DFT results

gas-phase intermediate on the protolysis route from MoO2I2 + N2H4 to MoO2(NH2NH)I + HI, singlet state, with the old H-N and the new Mo-N as its only reacting bonds by ωB97M-V//ωB97X-D3(BJ) (remark: not checked against measurements) => relative enthalpy ΔH at 298 K (isolated reactants taken as zero) -5.8 kJ/mol